Task: estimate the HSE06 on r²SCAN geometries result for an O atom (bonded to 2 In and 1 Ga; to 1 In, 2 Ga and 1 Zn without the defect; 1.65 Å from the defect) at an O vacancy (charge +2; the missing O was bonded to 3 In; nearest metals In at 1.9 Å, In at 2.3 Å, In at 2.3 Å, Ga at 3.0 Å and Ga at 3.5 Å) in InGaZnO4 quenched into the amorphous state at 3 K ps⁻¹ (remark: such values missed their lab check; a learned potential made the glass).
Answer: ¹⁷O NMR quadrupolar coupling parameter C_Q 6.28 MHz

Q: What does LAK on r²SCAN geometries give for an O atom (bonded to 4 Zn at 1.94 to 2.03 Å) in a-In–Ga–Zn–O with cation ratio In:Ga:Zn = 5:1:3 (no defects, quench #3) (remark: such values missed their lab check; a learned potential made the glass)?
A: The ¹⁷O NMR quadrupolar coupling parameter C_Q is 3.04 MHz.

Q: What does DFT-r2SCAN give for an O atom (bonded to 1 In, 1 Ga and 1 Zn at 1.83 to 2.19 Å) in amorphous In-Ga-Zn oxide (In:Ga:Zn = 2:2:1) (defect-free, quenched sample 1) (remark: such values missed their lab check; a learned potential made the glass; the sign means little, as η is near 1)?
A: The ¹⁷O NMR quadrupolar coupling parameter C_Q is 5.21 MHz and the electric field gradient asymmetry parameter is 0.92.

Task: estimate the r²SCAN with semicore states result for an O atom (bonded to 3 In and 1 Zn at 1.97 to 2.26 Å) in a-In–Ga–Zn–O with cation ratio In:Ga:Zn = 2:1:1 (no defects, quench #3) (remark: such values missed their lab check; a learned potential made the glass).
Answer: ¹⁷O NMR quadrupolar coupling parameter C_Q 1.93 MHz